Calculated properties

Cs₄CaPbSn₂Br₁₂ [I4/mmm, #139] by SCAN (remark: doubtful: it includes the strain energy of another functional's geometry) → formation energy referenced to the P4/mmm phases of Cs₂PbSnBr₆ and Cs₂CaSnBr₆ 1.844 meV/atom